DFT results

With PBEsol on r²SCAN geometries, we obtain for one impact of a neutral 25 eV Xe atom on Si(100)-(2×1), with one F on each dimer atom (incident along the normal, on a line that passes 1.31 Å from Si 2.5 Å below the top and 0.63 Å from Si 3.9 Å below the top, slab at 0 K, at the moment of the greatest force on the projectile) (remark: not checked against measurements; one trajectory, not a mean) a potential energy V (zero for the slab at rest with the projectile far away) of 9.07 eV.